Ge2Bi2TeSe5 (Cm) by r2SCAN+rVV10 (remark: doubtful: it includes the strain energy of another functional's geometry) -> ΔH_mix relative to GeBiTe3 (P-31m) and GeBiSe3 (P-31m) 3.398 meV/atom